tetragonal SrAu₂Al₂ in P4/nmm / r2SCAN / mean atomic volume: 21.2 Å^3/atom
hexagonal FeCo₆Ge in P6̄m2 / LDA / orbital magnetic moment of the most magnetic element: 0.048 μB / Poisson's ratio (Voigt–Reuss–Hill average): 0.322 / longitudinal wave velocity of the polycrystalline aggregate: 6.088 km/s / speed of sound (shear waves, polycrystal): 3.120 km/s / Debye characteristic temperature from elastic data: 478.4 K
monoclinic Ta₄TiV₃Fe₄ in P2/m / OFR2 / mean atomic volume: 13.7 Å^3/atom
orthorhombic BeHg₃SeTe₃ in Amm2 / WC (remark: doubtful: it includes the strain energy of another functional's geometry) / formation energy from the elements: -0.20 eV atom⁻¹